Calculated properties

Compound, Symmetry, Case, Theory, Relative energy vs. the R3m polymorph [meV/atom]
4H-SiC, P63mc, started as P63mc, DFT-PBEsol, -0.34